Simulation summary

rhombohedral MgSnSb₂ [R3m, No. 160], Cu(Mg) center, 25% Cu | DFT-PBEsol | electronic DOS in a window of about ±0.4 eV centered on the Fermi energy: 0.282 states/eV per atom